DFT results

formula  symmetry  functional  rigidity modulus [GPa]  tensile modulus [GPa]
orthorhombic TaNb3Co2Si4  No. 25  r²SCAN  140  347
Ag4F3  P-3m1  r2SCAN+rVV10  19  53
hexagonal LiSrAs  No. 187  r2SCAN+rVV10  31  74
tetragonal Hf2PdN  No. 129  r²SCAN  93  241